When wurtzite-kesterite ZnAg$_{2}$SiS$_{4}$ is calculated with DFT (PBEsol), the mean electron effective mass is 0.19 m_e.

We ran DFT (r2SCAN) on Al$_{2}$GaIn$_{3}$As$_{6}$ [Cm] (biaxially strained by +2.4% in the (001) plane) and found that its mean electron effective mass is 0.05 m_e.